Within r2SCAN, AlRuMnW (space group F4̄3m) is found to have a reflectance (450 nm) of 61 %, a reflectance (550 nm) of 62 %, a reflectance (633 nm) of 59 % and a reflectance (650 nm) of 60 %.

Within r2SCAN+rVV10, C₄H₄AgF₄N₂NbO (space group Cmce) (remark: elastically unstable) is found to have an elastic constant (C11) of 97.1 GPa, an elastic constant (C12) of 5.6 GPa, an elastic constant (C13) of 20.9 GPa, an elastic constant (C22) of 45.2 GPa, an elastic constant (C23) of 18.0 GPa and an elastic constant (C33) of 42.1 GPa.

Bi₂PdLa (space group P4/nmm) was studied in r2SCAN+rVV10, where its field gradient Vzz (La) equals -2.73 ×10²¹ V/m², its field gradient's asymmetry (La) equals 0.00, its quadrupole coupling size (La) equals 13.6 MHz, its highest NQR line (La) equals 2.92 MHz, its field gradient Vzz (Pd) equals 2.66 ×10²¹ V/m² and its field gradient's asymmetry (Pd) equals 0.00.

C₁₂H₈Ca₂O₆ (space group P2₁/c) was studied in HSE06, where its calculated least direct gap equals 3.48 eV and its calculated band gap with spin-orbit coupling equals 3.46 eV.

Within r2SCAN+rVV10, ReP₂H₈Br₆ (space group Fm3̄m) is found to have an electrons per atom (filled shells, Br 4p) of 5.4 and a band centre from the valence band top (filled shells, Br 4p) of -2.02 eV.

AgZrF6 (space group P-1) was studied in r2SCAN, where its energy of formation equals -2.96 eV/atom.

Within r2SCAN, Pd₉Ca₂Ba (space group R3̄m) is found to have a resistivity times mean free path along worst axis of 37.4 ×10⁻¹⁶ Ω m².

Within r2SCAN, Zn₂AuAg₂ (space group Immm) is found to have an absorption of a small sphere in water (400 to 700 nm) of 18 μm²/μm³ and an absorption of a small sphere in water (700 to 1350 nm) of 2.5 μm²/μm³.